DFT results

1. Cs6K2Au5Br3 in P4/mmm, Ca_K defect: the study of a defect (r2SCAN+rVV10, against HSE06's band edges) defect's formation energy in mid-gap, under the growth that favours it 0.07 eV
2. Li4Ca4Si2S5 in P-3m1: r²SCAN volume 20.0 Å³ per atom
3. NaMg2GaTe4 in Pmn21: r2SCAN+rVV10 net magnetic moment 0.00 μB per atom
4. CoSiTe in P2_1/c: r2SCAN+rVV10 formation energy -0.17 eV per atom
5. LiMg3IrPtGa2 in P-3m1, (0001)-oriented surface: r2SCAN+rVV10 surface energy 0.65 J/m²
6. YFe3Co2 in P6/mmm: r²SCAN bulk modulus 138 GPa
7. MnPO4 in C2/c: r2SCAN+U largest atomic moment 3.32 μB, magnetisation 0.70 T, lead of parallel spins over the best other order 5 meV per magnetic atom
8. SrLaGaO4 in Cmcm, H_i defect: derived from HSE06, and from the study of a defect (r2SCAN, against HSE06's band edges) formation energy of H⁺ at hydrogen's donor level 1.58 eV
9. Hf5Tl2B8 in P-6m2: r²SCAN bulk modulus 167 GPa
10. Zr2MnGe2 in P4/mbm, (111)-oriented surface: r²SCAN surface energy 1.72 J/m²
11. LaSiTe3 in P2_1/c: HSE calculated band gap 2.03 eV
12. Ta2Co2GeSi in I-42d: r²SCAN formation energy -0.55 eV per atom
13. BeSe in R3m, (11-23)-oriented surface: r²SCAN (remark: may be polar) surface energy 0.70 J/m²
14. Tc3Ni in P6_3/mmc, (10-10)-oriented surface, spin polarisation off: r²SCAN work function 4.77 eV
15. Ba2AlSbS5 in Pnma: DD-r2SCANH with spin-orbit coupling excess of the least direct gap over the band gap by DD-r2SCANH 0.24 eV
16. Ac4PoTe5 in Pmc21: HSE calculated band gap 0.91 eV